second transition state in the aqueous cleavage of the Ga-O bond of Ga(OH)2(H2O)-OSi(OH)3 (a cluster model of a silicate of Ga) by HF2⁻, 3 further explicit waters, etchant at 1 mol/L, a path on which the metal first binds the new group; at this point: Ga-F forms by B3LYP-D4/C-PCM => Ga-O distance (bond to the leaving group) 1.843 Å, magnitude of the imaginary frequency 99 cm-1, Ga-F distance (forming bond) 2.761 Å, angle between the forming bond and the bond to the leaving group 85 degrees
first intermediate in the aqueous cleavage of the Ga-O bond of [Ga(OH)3-OSi(OH)3]⁻ (a cluster model of a silicate of Ga) by HF, 3 further explicit waters, etchant at 1 mol/L, a path on which the metal first binds the new group; at this point: with the bond whole and a new group other than water on the metal by B3LYP-D4/C-PCM => Ga-O distance (bond to the leaving group) 1.837 Å, Ga-F distance (new bond) 1.832 Å, angle between the new bond and the bond to the leaving group 107 degrees
second transition state in the aqueous cleavage of the Ga-O bond of Ga(OH)2(H2O)-OSn(OH)3 (a cluster model of an oxide of In, Ga, Zn or Sn, such as IGZO or ITO) by HF with H3O⁺, 3 further explicit waters, etchant at 1 mol/L, its parts already together, a path on which the metal first binds the new group; at this point: Ga-O breaks by B3LYP-D4/C-PCM => Ga-O distance (bond to the leaving group) 2.639 Å, magnitude of the imaginary frequency 64 cm-1
second transition state of attack by aqueous HF with H₃O⁺ on the Ga₂O₃ model cluster Ga(OH)₂(H₂O)-OGa(OH)₂(H₂O) (Ga–O cleavage pathway), 3 further explicit waters, etchant at 1 mol/L, its parts already together, a path on which the metal first binds the new group; at this point: Ga-O breaks and H transfer by B3LYP-D4/C-PCM => Ga-O distance (bond to the leaving group) 2.977 Å, magnitude of the imaginary frequency 69 cm-1
fourth transition state in the aqueous cleavage of the Ga-O bond of Ga(OH)2(H2O)-OSi(OH)3 (a cluster model of a silicate of Ga) by HF2⁻, 3 further explicit waters, etchant at 1 mol/L, a path on which the metal first binds the new group; at this point: Ga-O breaks by B3LYP-D4/C-PCM => Ga-O distance (bond to the leaving group) 3.122 Å, magnitude of the imaginary frequency 37 cm-1
third transition state in the aqueous cleavage of the Ga-O bond of Ga(OH)2(H2O)-OSi(OH)3 (a cluster model of a silicate of Ga) by HF with H3O⁺, 3 further explicit waters, etchant at 1 mol/L, its parts already together, a path on which the metal first binds the new group; at this point: Ga-O breaks by B3LYP-D4/C-PCM => Ga-O distance (bond to the leaving group) 2.589 Å, magnitude of the imaginary frequency 76 cm-1
gaseous Ga(dmae), dmae: 2-dimethylaminoethoxo by PBE0-D3(BJ) => Ga-O distance (centre to ligand) 1.858 Å, Ga-N distance (centre to ligand) 2.426 Å, intrinsic atomic orbital charge on the central Ga 0.32 e, Bader charge on the central Ga 0.65 e
the first transition state in the aqueous cleavage of the Ga-O bond of Ga(OH)2(H2O)-OSn(OH)3 (a cluster model of an oxide of In, Ga, Zn or Sn, such as IGZO or ITO) by HF2⁻, 3 further explicit waters, etchant at 1 mol/L, a path on which the metal first binds the new group; at this point: Ga-F forms and H transfer by B3LYP-D4/C-PCM => Ga-O distance (bond to the leaving group) 1.916 Å, magnitude of the imaginary frequency 72 cm-1, Ga-F distance (forming bond) 2.904 Å, angle between the forming bond and the bond to the leaving group 75 degrees